DFT results

r2SCAN meta-GGA predicts that Ag6CoSn (space group P3, No. 143) has a crystal density of 9.96 g/cm³, an energy relative to competing phases of 58 meV per atom, a cohesive energy of 3.09 eV atom⁻¹ and a DOS at the Fermi level of 0.34 per eV per atom. r2SCAN+rVV10 predicts that AsBrO4Te (space group P-1, No. 2) has a crystal density of 4.77 g/cm³ and a cohesive energy of 3.68 eV atom⁻¹. r2SCAN meta-GGA gives B6W (space group Pmm2, No. 25) a crystal density of 7.05 g/cm³, an energy relative to competing phases of 123 meV per atom, a cohesive energy of 6.50 eV atom⁻¹ and a DOS at the Fermi level of 0.14 per eV per atom. r2SCAN+rVV10 gives LaHfO2(AsO4) (space group C2/c) a crystal density of 7.19 g/cm³, an energy relative to competing phases of 44 meV per atom and a cohesive energy of 6.47 eV atom⁻¹. r2SCAN+rVV10 predicts that BiIn2Se (space group P4mm, No. 99) (spin-restricted) has a crystal density of 7.75 g/cm³, a cohesive energy of 2.92 eV atom⁻¹ and a DOS at the Fermi level of 0.36 per eV per atom. r2SCAN+rVV10 gives IrTe3 (space group P-31m, No. 162) a crystal density of 8.70 g/cm³, a cohesive energy of 4.01 eV atom⁻¹ and a DOS at the Fermi level of 0.089 per eV per atom. Experimentally, IrTe3 (phase not stated) has a density of 9.5 g/cm³ (298 K). r2SCAN+U predicts that FeO4Zn3 (space group Cm, No. 8) has a crystal density of 5.48 g/cm³ and an energy relative to competing phases of 26 meV per atom. r2SCAN+rVV10 predicts that As4C2Y5 (space group C2/m, No. 12) has a crystal density of 5.35 g/cm³, an energy relative to competing phases of 59 meV per atom, a cohesive energy of 5.88 eV atom⁻¹ and a DOS at the Fermi level of 0.18 per eV per atom.